{"compound": "Pb4C3Ge", "space_group": "P-4m2", "system": "-2% biaxial strain in the (001) plane", "method": "SevenNet-0 (machine-learned potential)", "remark": "doubtful: it relaxed to a cell whose proportions differ from the given one's by over 8%", "volume [Å³ per atom]": 22.2}
{"compound": "InPbTe", "space_group": "R-3m", "system": "at 6 GPa", "method": "rev-vdW-DF2", "volume [Å³ per atom]": 32.1}